HSE06 ΔSCF on r2SCAN+rVV10 geometries run on (2×1)-reconstructed Si(100) surface with each dimer atom capped by one H, surface Si atom (bonded to H and 2 Si, and to O of the adsorbate; level with the adsorbate-free surface's top heavy atom) beside reacted MoO2Cl2 (split into Cl2HMoO (with H from the slab, on Si) and O (on Si)), coverage 0.85 per nm² (remark: its lab check passed, but had no case like this; other products may be lower) finished: core-level Si 2p3/2 binding energy (from the vacuum level of the adsorbate-free surface, calibrated to one measured line) = 104.97 eV, core-level Si 2p3/2 binding-energy shift (relative to the substrate's own line) = 1.06 eV